First-principles data

HSE06 ΔSCF on r2SCAN geometries run on Si2N2O (Cmc21), B on Si's site next to a vacancy of O, charge +1, atom: Si with 3 N at 1.65 Å, 2.2 Å from the defect (remark: such values missed their lab check; the frozen core may make Si's shifts 10 to 20% too large) finished: Si 2p core-level shift (CLS) referenced to the ideal bulk crystal = 1.33 eV
PBEsol on r2SCAN+rVV10 geometries run on unsupported 5-cation-layer (111) slab cleaved from ferroelectric o-ZrO2 (Pca21), polarization along c, H2O adsorbed on both sides, 5 per side per 46 Å² surface cell (remark: not checked against measurements) finished: parent bulk phase energy with the monoclinic (P21/c) bulk set to zero = 52.3 meV per cation
HSE06 run on near-interfacial V_O (H added) in HfO2/Si(001), 0.3 Å into the amorphous HfO2 from interface 1, the upper (001) face of Si against HfO2 (remark: one site in one model; the passivant doesn't stay bonded at the defect; its depth differs with its charge; not checked against measurements) finished: Eb(H) at constant q = +1 (vs. free H atom, Eb > 0 means bound) = 3.68 eV
r2SCAN (VASP) run on Al (Fm-3m, No. 225), Au on Al's site at the intrinsic stacking fault on (111) (remark: not checked against measurements) finished: segregation energy at the site closest to the fault plane (negative = bound) = 0.019 eV, segregation energy at the lowest-energy site near the fault (negative = bound) = -0.033 eV
PBE0-D3(BJ)//ωB97X-D3(BJ) run on gas-phase dissociative electron attachment e⁻ + Si(nPr)F2 → SiF2 + nPr⁻ (remark: not checked against measurements) finished: thermochemical threshold Eth(0 K) = 1.95 eV
r2SCAN-D4/SMD//B3LYP-D4 run on Si-H cleavage by H2O(l) in SiH2F-H, 3 additional explicit water molecules, pure water, associative mechanism (remark: this method missed its lab check; the change with temperature is unreliable) finished: log10 of the reaction rate per bond in 1/s from the Eyring equation for pure water at 80 °C = 4.0, log10 of the reaction rate per bond in 1/s from the Eyring equation for pure water at 160 °C = 4.3
rev-vdW-DF2 run on acac(ads) + NH3(ads) → Hacac(ads) + NH2(ads) on Pt(111), Hacac: acetylacetone (enol), acac: acetylacetonate (remark: the barrier may be too low, as DFT didn't follow the whole path) finished: N-H separation at the saddle point for the dissociating bond = 1.47 angstrom, oxygen-hydrogen distance in the activated complex (bond being formed) = 1.11 angstrom, rigid-slab imaginary frequency at the first-order saddle point, given as a positive number = 330 cm⁻¹, Bader charge on the adsorbate in the transition state (net) = -0.22 e, ΔZPE‡ (forward) = -0.11 eV
binary-encounter-Bethe (BEB) theory on Hartree-Fock orbitals with an ωB97M-V threshold run on gaseous FeCp(SiH3)(CO)2, name: dicarbonyl(cyclopentadienyl)(silyl)iron (remark: not checked against measurements; Hartree-Fock's electronic state may differ from DFT's) finished: ⟨σ_ion v⟩ for Maxwellian electrons at kT_e = 2 eV = 6.6e-16 m³/s, ⟨σ_ion v⟩ for Maxwellian electrons at kT_e = 3 eV = 4.4e-15 m³/s, ⟨σ_ion v⟩ for Maxwellian electrons at kT_e = 5 eV = 2.6e-14 m³/s, ⟨σ_ion v⟩ for Maxwellian electrons at kT_e = 10 eV = 1.3e-13 m³/s
r2SCAN run on Mn substituting for Ru at the Σ3 (111)[1-10] symmetric tilt grain boundary in RuAl with the CsCl structure, substitutional at a Ru site 1.2 Å from the GB plane, one solute per 0.62 nm² (remark: not checked against measurements) finished: segregation energy relative to a substitutional site in bulk RuAl (negative = favorable segregation) = -0.05 eV
r2SCAN + T-matrix and Boltzmann transport run on 3C-SiC (F-43m), interstitial H, charge -1, no free-carrier scattering, 1e20 defects/cm³ (remark: this method missed its lab check on dopants that give free carriers; the defect's scattering is probably a little low; may not be converged in the phonon mesh) finished: κL reduction at room temperature = 35 %, defect-induced thermal resistivity at room temperature = 1.1 m K/kW
HSE06 (partly with r2SCAN force constants) + T-matrix and Boltzmann transport run on InP, antimony substitutional on phosphorus, 1 × 10²⁰ neutral defects per cubic centimeter (remark: the same calculation in r2SCAN missed its lab check) finished: average phonon-defect scattering rate at 0.5 THz = 0.036 ns⁻¹, average phonon-defect scattering rate at 1 THz = 1.1 ns⁻¹, average phonon-defect scattering rate at 1.5 THz = 39 ns⁻¹, average phonon-defect scattering rate at 2 THz = 43 ns⁻¹, average phonon-defect scattering rate at 3 THz = 26 ns⁻¹
r2SCAN with HSE06 band edges run on zinc-blende BP (F-43m), Zr on B's site, with the pure elements as reservoirs (remark: not converged with the cell's size; not checked against measurements) finished: defect formation energy E^f for a mid-gap Fermi level = 4.62 eV, most stable charge state with the Fermi level at midgap = 1 e